r2SCAN+rVV10 gives Rb₄U₃Se₁₀ (rubidium uranium selenide) (I4/mmm) an average atomic basin volume of rubidium from Bader analysis of 29.9 Å3, an average atomic basin volume of uranium from Bader analysis of 19.3 Å3 and an average atomic basin volume of selenium from Bader analysis of 38.6 Å3.
r²SCAN predicts that La3PdPt2Pb3 (P-62m) has an average atomic basin volume of lanthanum from Bader analysis of 22.2 Å3, an average atomic basin volume of palladium from Bader analysis of 21.2 Å3, an average atomic basin volume of platinum from Bader analysis of 28.4 Å3 and an average atomic basin volume of lead from Bader analysis of 26.9 Å3.
r²SCAN gives the Sr-Mg-Zn compound SrMgZn₂ (Pnma) an average atomic basin volume of strontium from Bader analysis of 21.4 Å3, an average atomic basin volume of magnesium from Bader analysis of 11.0 Å3 and an average atomic basin volume of zinc from Bader analysis of 33.3 Å3.
r²SCAN predicts that Mg2Rh2Ga (P4/mbm) has an average atomic basin volume of magnesium from Bader analysis of 6.1 Å3, an average atomic basin volume of rhodium from Bader analysis of 26.2 Å3 and an average atomic basin volume of gallium from Bader analysis of 17.2 Å3.
r²SCAN predicts that Sc9S2 (Cmc21) has an average atomic basin volume of scandium from Bader analysis of 19.8 Å3 and an average atomic basin volume of sulfur from Bader analysis of 25.9 Å3.
r²SCAN predicts that the Nb-V-Ir compound Nb₂VIr (Ama2) has an average atomic basin volume of niobium from Bader analysis of 14.5 Å3, an average atomic basin volume of vanadium from Bader analysis of 11.2 Å3 and an average atomic basin volume of iridium from Bader analysis of 23.5 Å3.
r²SCAN gives Sc₂InGe (scandium indium germanide) (P2₁/m) an average atomic basin volume of scandium from Bader analysis of 12.9 Å3, an average atomic basin volume of indium from Bader analysis of 31.3 Å3 and an average atomic basin volume of germanium from Bader analysis of 29.4 Å3.
r2SCAN+rVV10 gives K₄Ba₂SnP₄ (potassium barium tin phosphide) (Cc) an average atomic basin volume of potassium from Bader analysis of 23.5 Å3, an average atomic basin volume of barium from Bader analysis of 29.4 Å3, an average atomic basin volume of tin from Bader analysis of 21.4 Å3 and an average atomic basin volume of phosphorus from Bader analysis of 42.8 Å3.
r2SCAN+rVV10 predicts that Ba₄As₂S (Fd3̄m) has an average atomic basin volume of barium from Bader analysis of 35.3 Å3, an average atomic basin volume of arsenic from Bader analysis of 51.7 Å3 and an average atomic basin volume of sulfur from Bader analysis of 55.1 Å3.
r²SCAN predicts that V₆C₂N (P3̄1m) has an average atomic basin volume of vanadium from Bader analysis of 10.6 Å3, an average atomic basin volume of carbon from Bader analysis of 10.8 Å3 and an average atomic basin volume of nitrogen from Bader analysis of 10.1 Å3.
r²SCAN predicts that the Ti-Ta-V compound TiTaV₄ (F4̄3m) has an average atomic basin volume of titanium from Bader analysis of 11.2 Å3, an average atomic basin volume of tantalum from Bader analysis of 20.1 Å3 and an average atomic basin volume of vanadium from Bader analysis of 14.4 Å3.
r²SCAN gives Ba2Ag4Zn3Ga (P-4m2) an average atomic basin volume of barium from Bader analysis of 27.0 Å3, an average atomic basin volume of silver from Bader analysis of 25.0 Å3, an average atomic basin volume of zinc from Bader analysis of 19.2 Å3 and an average atomic basin volume of gallium from Bader analysis of 21.3 Å3.
r²SCAN gives Ca₂AlVO₆ (calcium aluminum vanadium oxide) (C2/m) an average atomic basin volume of calcium from Bader analysis of 11.0 Å3, an average atomic basin volume of aluminum from Bader analysis of 3.1 Å3, an average atomic basin volume of vanadium from Bader analysis of 6.0 Å3 and an average atomic basin volume of oxygen from Bader analysis of 11.9 Å3.
r²SCAN predicts that Sc4CoNi2Pd (R-3m) has an average atomic basin volume of scandium from Bader analysis of 10.8 Å3, an average atomic basin volume of cobalt from Bader analysis of 20.7 Å3, an average atomic basin volume of nickel from Bader analysis of 20.6 Å3 and an average atomic basin volume of palladium from Bader analysis of 24.7 Å3.
r²SCAN gives Ba8Au2P (C2/m) an average atomic basin volume of barium from Bader analysis of 49.4 Å3, an average atomic basin volume of gold from Bader analysis of 56.9 Å3 and an average atomic basin volume of phosphorus from Bader analysis of 44.4 Å3.
r²SCAN predicts that the Mn-Pt-Al compound MnPt₃Al₂ (Imma) has an average atomic basin volume of manganese from Bader analysis of 10.6 Å3, an average atomic basin volume of platinum from Bader analysis of 22.0 Å3 and an average atomic basin volume of aluminum from Bader analysis of 5.0 Å3.